- BaCa2WN4 (Pbca, no. 61): r2SCAN computed least direct gap 2.99 eV, computed band gap with spin-orbit coupling 2.96 eV
- C24H40N2O4 (P-1, no. 2): r2SCAN+rVV10 elastic constant (C45) 0.2 GPa, elastic constant (C46) 0.8 GPa, elastic constant (C56) 0.8 GPa